Calculated properties

GGA-PBEsol run on Ta2RuCo3Ni2 (Cmmm) finished: mixing enthalpy with respect to Cmmm Ta2RuCo5 and Cmmm Ta2RuNi5 = -1.737 meV atom⁻¹, Poisson's ratio (Hill) = 0.283, aggregate compressional wave velocity V_P = 5.823 km s⁻¹, isotropic aggregate V_S = 3.203 km s⁻¹, Debye temperature from elastic wave velocities = 461.8 K